With HSE06, we obtain for the (010) surface of Mg2C3 in C2/m (11.6 Å film) a surface energy of 0.7 J/m².

With TPSS, we obtain for the (110) surface of NaBH4 in P42/nmc (9.0 Å film) (remark: doubtful: it includes the strain energy of another functional's geometry) a surface energy of 0.1 J/m².

With MACE-MPA-0 (machine-learned potential), we obtain for the (0001) face of NbMo6 in R-3m (slab thickness = 12.7 Å) a surface energy of 3.4 J/m².

With HSE06, we obtain for the (110) face of K3NbO2S2 in Fmm2 (slab thickness = 13.7 Å) a surface energy of 0.3 J/m².

Calculations on the (100) face of SrCu4Ga4 in I4/m (slab thickness = 8.3 Å) with r2SCAN yield a surface energy of 1.0 J/m².

Calculations on the (100) face of SrCaTi2O6 in I-42m (slab thickness = 10.8 Å) with r2SCAN yield a surface energy of 1.1 J/m².

Calculations on the (11-20) face of Ru2CoNi in P-6m2 (slab thickness = 7.8 Å) with PBEsol yield a surface energy of 3.2 J/m².

With PBEsol, we obtain for the (001) face of Nb3N in Pnma (slab thickness = 8.1 Å) a surface energy of 2.8 J/m².

With rev-vdW-DF2, we obtain for the (110) face of Ba3Ga2 in C2/c (slab thickness = 6.1 Å) (remark: doubtful: it includes the strain energy of another functional's geometry) a surface energy of 0.4 J/m².

Calculations on the (110) face of Ag2GeSiS4 in Pmn2_1 (slab thickness = 10.3 Å) with PBEsol yield a surface energy of 0.2 J/m².

Calculations on the (001) face of MnTiF6 in Fm-3m (slab thickness = 15.8 Å) with PBEsol yield a surface energy of 0.2 J/m².

Calculations on the (001) face of Sc2S3 in Fddd (slab thickness = 16.4 Å) with PET-MAD-S 1.6 (machine-learned potential) yield a surface energy of 0.6 J/m².